According to rev-vdW-DF2, an isolated sheet of ordered WSe$_{1.5}$Te$_{0.5}$ (space group C2/m, monoclinic) (2 layers) has a m$_h$* (harmonic average over directions) of 1.098 m_0. According to PBE+D3, Ge$_5$SiP$_6$ (space group Cm, monoclinic) (remark: doubtful: the gap is so narrow that the bands may be inverted) has a conduction-band effective mass of 0.28 m_0. According to r2SCAN+rVV10, the (11$\bar{2}$0) facet of nickel trialuminide (space group R$\bar{3}$m, rhombohedral) (4.3 Å film) has a work function of 4.50 eV. According to DFT-PBEsol, the (10$\bar{1}$0) facet of wurtzite zinc(II) sulfide (space group P6$_3$mc, hexagonal) (10.0 Å film) has an ionization energy of 6.04 eV. Measurements on ZnS (phase not stated) find an ionisation energy of 7.5 eV (photothreshold). According to DFT-PBE, the (110) facet of TiTaC$_2$ (space group P4/mmm, tetragonal) (13.3 Å film) has an avg. NN distance r$_{NN}$ of 2.156 Å, a distance between the top and bottom atomic planes of the slab of 11.14 Å and a minimum nearest-neighbour distance of 2.073 Å. According to r2SCAN+rVV10, $\mathrm{V_{W}}$ (q = 0) (site 2 of 2) in NbW$_3$Se$_8$ (space group P$\bar{6}$m2, hexagonal) (36-atom cell) has a mean radial shift ⟨Δr⟩ of the defect's first neighbours (negative if inward) of 0.031 Å and a largest host-atom relaxation distance of 0.058 Å. According to HSE06@PBE, Li$_2$GeWO$_6$ (space group R$\bar{3}$, rhombohedral) has a theoretical E$_g$ (direct) of 4.686 eV. According to SevenNet-0 (machine-learned potential), Ti$_3$Nb$_3$Bi$_2$ (space group R32, rhombohedral) (remark: without LO-TO splitting) has a maximum zone-center phonon frequency (no LO-TO splitting) of 186 1/cm.